CuGeSbTe (R3m) / SevenNet-0 (machine-learned potential) / bulk modulus 47 GPa
RbNaZnSe2 (I-4m2) / PET-OMat-S (machine-learned potential) / volume 28.2 Å³/atom